Task: estimate the PBEsol result for Al2NP (space group Cm) (remark: doubtful: the result may have an error that comes from the set-up or the analysis).
Answer: mean first-shell distance at the Al site 2.090 Å

Q: What does PBEsol give for Al₄NP₂As (space group No. 38) (pressure: 8 GPa) (remark: doubtful: the result may have an error that comes from the set-up or the analysis)?
A: The mean first-shell distance at the Al site is 2.179 Å.

Q: What does PBEsol give for Al₆Se₇ (space group No. 11)?
A: The mean first-shell distance at the Al site is 2.604 Å.

Q: What does PBE give for InAlNSb (space group Cm)?
A: The mean first-shell distance at the Al site is 1.847 Å.

Q: What does PBE give for Al₄ISe₂S (space group No. 8)?
A: The mean first-shell distance at the Al site is 3.437 Å.